Crystal	Symmetry	Case	Theory	Remark	Result
Ti₂IrCu₅	C222, no. 21	-	PBEsol	-	formation enthalpy -0.23 eV per atom
MgHg₅Se₄Te₂	P3m1, no. 156	(0001) in-plane biaxial strain of -2%	r2SCAN	-	volume 30.3 A^3/atom
Sc₂AlN₃	Immm, no. 71	under 5 GPa	evGW@r2SCAN	-	computed min. direct gap 3.199 eV
CaYSeS	R3m, no. 160	sheared by +2.4% between the [0001] and [11̄00] axes	r2SCAN+rVV10	-	density of states within about 0.2 eV of the Fermi energy 0.343 states/eV per atom; ⟨v_F⟩ 6.364 10⁵ m/s; total energy per atom referenced to zero strain 2.730 meV/atom; σ_shear 1.594 GPa
Cs₂K₂BeBi₂	R3̄m, no. 166	-	PBEsol	-	K_0 12 GPa
Al₄SiGe₃P₄	Cm, no. 8	-	PBEsol	-	estimated Vickers hardness (empirical correlation) 7.050 GPa; longitudinal sound velocity v_l (polycrystalline) 6.769 km/s; polycrystalline shear wave velocity 3.860 km/s; θ_D from the mean sound velocity 462.2 K
Sr₃CaBr₈	I4/mmm, no. 139	-	PBEsol	without LO-TO splitting	highest Γ-point phonon frequency 155 cm^-1
In₃GaP₃As	Amm2, no. 38	(001) in-plane biaxial strain of +2%	GW (G0W0 from r2SCAN)	-	computed VBM–CBM gap 1.03 eV
Ir₂P₂TeS	P2₁, no. 4	-	r2SCAN	-	volume 17.0 A^3/atom
AlTe (aluminium monotelluride)	R3̄m, no. 166	-	PET-OMat-S+D3(BJ) (machine-learned potential)	-	volume 30.5 A^3/atom
Sc3SnO	Pm-3m	-	HSE12s	-	density of states within about 0.4 eV of the Fermi energy 0.828 states/eV per atom
GaAl3P3Sb	Pmm2	-	PBEsol	doubtful	harmonic mean of the directional hole effective masses 0.352 mₑ
MgZnSe₂	I4̄2d, no. 122	-	PBEsol	-	minimum optical phonon frequency ω_min at the Γ point (imaginary modes negative) 67.83 cm^-1; mean high-frequency relative permittivity 5.863; κ_l,avg (300 K) 11.12 W m⁻¹ K⁻¹; 300 K lattice thermal conductivity (LTC) transverse to the c axis 10.89 W m⁻¹ K⁻¹; lattice thermal conductivity in the c direction at room temperature 11.56 W m⁻¹ K⁻¹; directionally averaged lattice thermal conductivity at room temperature without isotope scattering 11.51 W m⁻¹ K⁻¹
LaAg₂Al₃	P6/mmm, no. 191	-	r2SCAN	-	computed VBM–CBM gap 0.00 eV
fcc gold	-	-	LDA+SOC	-	density of states within about 0.4 eV of the Fermi energy 0.343 states/eV per atom
Cd2Mn5Te7	R3m	-	PBEsol	not the ground state	magnetic moment 1.77 Bohr magnetons per atom
GaAlB₂As₂P₂	Pm, no. 6	-	HLE17	-	harmonic mean of the directional hole effective masses 0.270 mₑ
Ca2Cu3Sn	R-3m	on the lattice of Ca2Pt3Sn	r2SCAN	doubtful	intrinsic resistivity at 300 K 27.2 μΩ·cm
BeZnTe₂	R3m, no. 160	(0001) in-plane biaxial strain of -1.2%	PBEsol+D3(BJ)	-	total energy per atom referenced to zero strain 2.997 meV/atom; avg. in-plane stress (+ = tension) -1.543 GPa
ScPtLi₂	P4/mmm, no. 123	under 10 GPa	r2SCAN	-	density of states within about 0.2 eV of the Fermi energy 0.505 states/eV per atom; ⟨v_F⟩ 4.564 10⁵ m/s
MgCdSSe	P3m1	at 1.5 GPa	PBEsol	without LO-TO splitting	highest Γ-point phonon frequency 345 cm^-1
Hf₄Te₃Se	I4mm, no. 107	-	rev-vdW-DF2	-	computed VBM–CBM gap 0.00 eV
La2Au	P-3m1	-	HSE06	-	formation enthalpy -0.37 eV per atom
Ta2SiP	P4mm	-	PBEsol	-	θ_D from the mean sound velocity 393.2 K